crystal  symmetry  case  functional  remark  result
RhSi  Pnma  Be migration by the vacancy mechanism, on Si's site, paired with a vacancy of Si, axes b < a < c, rich limits set by the pure elements or spontaneous vacancies, ignoring other compounds  optB86b-vdW on r2SCAN geometries  the same calculation in r2SCAN missed its lab check; diffusion in real samples may be far faster  Q with thermal equilibrium vacancies (Rh-rich limit) 2.21 eV; Q with thermal equilibrium vacancies (Si-rich limit) 3.78 eV
the aqueous cleavage of the Ge-O bond of Ge(GeH3)2(OH)-OGeH3 (a cluster model of germanium's native oxide) by HF  -  3 further explicit waters, etchant at 1 mol/L, associative path  ωB97M-V/SMD//B3LYP-D4  this method missed its lab check  gas-phase electronic term ΔE‡_gas of the Gibbs energy of activation at 25 °C 10.8 kJ mol⁻¹; continuum solvation correction ΔΔG_solv to the free-energy barrier at 25 °C -12.2 kJ mol⁻¹; zero-point energy contribution to the Gibbs free energy of activation at 25 °C -1.4 kJ mol⁻¹; thermal enthalpy correction to ΔG‡ (excluding ZPE) at 25 °C 0.7 kJ mol⁻¹; entropy correction (-TΔS) to the Gibbs activation energy at 25 °C 52.3 kJ mol⁻¹
bond scission in SiHF* yielding SiH* + F* on Si-terminated HfSi(210) (axes chosen so that b < c < a)  -  -  optB88-vdW//rev-vdW-DF2  the same calculation in rev-vdW-DF2 missed its lab check  E$_a$ from the adsorbed reactant 0.14 eV
HfZrO$_4$  Cmmm, No. 65  copper on the hafnium site (Cu$_{\mathrm{Hf}}$)  HSE  this charge state isn't settled  nearest-neighbour distance d$_{NN}$ of Cu (neighbour: O), charge -3 2.16 Å; off-center displacement of Cu (charge state -3) 0.08 Å
non-polar orthorhombic (Pbcn) Hf0.5Zr0.5O2  -  clamped to the polar phase's (101) plane at +3% biaxial strain, in its own lowest orientation, one quasi-random Hf16Zr16O64 cell  GGA-PBEsol  not checked against measurements  calculated VBM–CBM gap 4.60 eV
ZrAl  Cmcm, No. 63  vacancy–oxygen complex (V$_{\mathrm{Zr}}$–O$_{\mathrm{i}}$)  RPBE + defect scattering theory  not checked against measurements; only metastable, as the same atoms are lower as a pair  Δρ$_0$,avg/c in the dilute limit 51.7 μΩ cm per at.%
OH-terminated amorphous SiO$_2$ (4.1 OH nm⁻²)  -  band of the skeletal bend at C bonded to three C and Ru (mixed with the antisymmetric Ru-C stretch of CH bonded to two C and Ru; one mode per cell) at the reacting site before the step O-H* + O-Ru(EtCp)* → (O)2Ru* + EtCpH (earlier: Ru(EtCp)(dmpd) binds at O-H and loses dmpd as Hdmpd; dmpd = 2,4-dimethylpentadienyl), cell covering 1.5 square nanometres  rev-vdW-DF2  not checked against measurements; one small patch, and a learned potential made the glass  IR intensity per cell with the field normal to the surface 0.0 km/mol
a-In–Ga–Zn–O with cation ratio In:Ga:Zn = 10:1:1  -  In atom (neighbours O at 2.09, 2.10, 2.18, 2.21, 2.26 and 2.51 Å; nearest metal Zn at 2.96 Å; 6.87 Å from the defect) at an O vacancy holding one H (charge 0; as H on metal; the missing O was bonded to 3 In and 1 Ga; nearest metals Ga at 1.8 Å, In at 2.3 Å, In at 2.5 Å, In at 2.8 Å and In at 3.5 Å)  LAK on r2SCAN geometries  a learned potential made the glass; it may ionize in a larger cell; this form is never the stable one in HSE06  spin-up minus spin-down s-electron count in the atomic PAW sphere 0.005 electrons; on-site p spin magnetisation within the PAW radius 0.004 electrons; d-orbital spin population in the atom's PAW sphere 0.001 electrons
clean GaAs(111)A-(2×2) surface  -  reaction GaCl3(g) → GaCl2* + Cl* (dissociative adsorption; GaCl2 goes to the As atom and Cl to the Ga atom) at two bonded surface atoms (bare Ga and bare As), cell cross-section 1.66 nm² parallel to the surface  transition-state theory on HSE06-D3(BJ)//r2SCAN+rVV10  r2SCAN+rVV10 missed its lab check on barriers  log10 of the surface reaction rate constant in s⁻¹, starting from the adsorbed state, at 400 °C 11.7; log10 of the surface reaction rate constant in s⁻¹, starting from the adsorbed state, at 550 °C 11.9; log10 of the surface reaction rate constant in s⁻¹, starting from the adsorbed state, at 700 °C 12.0
α-Al2O3  R-3c  Ca on Al's site next to Cl on O's site, charge +1, spin 1/2, about C1 symmetry, nucleus: O with 4 Al at 1.84 to 1.98 Å, 2.76 Å from the atom with the most spin  HSE  -  oxygen-17 hyperfine interaction tensor eigenvalue closest to zero 0.41 MHz; ¹⁷O HFC principal value A$_{ii}$ (second largest in magnitude) 0.44 MHz; ¹⁷O HFC principal value A$_{ii}$ (greatest in magnitude) -12.6 MHz; core-polarization contribution to the ¹⁷O isotropic hyperfine coupling constant 3.41 MHz
Ti$_2$AlC  P6$_3$/mmc, No. 194  tungsten diffusion by exchange with a vacancy, from substitutional W on the Al sublattice plus an Al vacancy, the most stable pair having W on an Ti site  optB86b-vdW on r2SCAN geometries  the same calculation in r2SCAN missed its lab check  diffusion activation energy at constant vacancy concentration 0.71 eV
rearranged form of bare monoclinic ZrO2(001), after replacing 2.8 O per nm² by S  -  simulation cell with a 1.07 nm² cross-section parallel to the surface  rev-vdW-DF2//r2SCAN+rVV10  -  vacuum-level shift ΔE$_{vac}$ from the unmodified surface, with the slab-interior potential as reference 0.47 eV
W  Im$\bar{3}$m, No. 229  ordered alloy with phosphorus at a site fraction x = 1/16 on the tungsten sublattice, uncharged W$_{15}$P ordered cell, symmetry Pm-3m, pulled along [100] under uniaxial stress  r²SCAN  -  stored elastic energy at 13.9% elongation 218.8 meV/atom; stored elastic energy at 15% elongation 243.2 meV/atom; stored elastic energy at 16.2% elongation 270.9 meV/atom; stored elastic energy at 17.5% elongation 297.4 meV/atom
F⁻-induced Si-Ge bond rupture with NH$_4$⁺ present in the SiH$_2$(GeH$_3$)-GeH$_3$ cluster model of SiGe in aqueous media  -  associative reaction path, 1 M etchant as a preformed complex, 3 added explicit waters  ωB97M-V/C-PCM//B3LYP-D4  this method missed its lab check  G$_{rel}$ of the reactant complex (RC) at 25 °C, with the infinitely separated reactants set to zero 43.9 kJ mol⁻¹; first transition-state free energy referenced to the reactants at infinite separation (silicon–fluorine bond formation, 25 °C) 70.5 kJ mol⁻¹; ΔG(INT1, adduct) at 25 °C relative to separated reactants 49.7 kJ mol⁻¹; Gibbs free energy change at 25 °C from the separated reactants to the second intermediate, with the bond broken and a new group bonded to the central atom 70.5 kJ mol⁻¹; relative Gibbs energy of IM3 at 25 °C (bond broken, new group bound to the center, separated reactants = 0) 71.0 kJ mol⁻¹; fourth transition-state free energy with respect to infinitely separated reactants (hydrogen transfer, 25 °C) 79.8 kJ mol⁻¹
thermal ALD of Mo on Mo(110) from Mo(PhEt)2, then NH3  -  doses: 10 Pa for 2 s then 100 Pa for 10 s, with 5 s purges, PhEt: ethylbenzene  a mean-field microkinetic model on rev-vdW-DF2 (worse than guessing on published processes)  this model missed its lab check; the model has no sink for the precursor's carbon, so any that stays limits growth; no growth of Mo, with solid MoC favoured; that may be false, as this functional puts deposition too far uphill  net growth per cycle (GPC) of Mo at 400 °C 0.00 atoms/nm²
a-InZnO (In:Zn = 2:1)  -  O atom (bonded to 1 In and 3 Zn at 1.93 to 2.35 Å), undefected host, quenched structure no. 7  LAK on r2SCAN geometries  such values missed their lab check; a learned potential made the glass  nuclear quadrupole coupling constant C_Q of ¹⁷O 0.51 MHz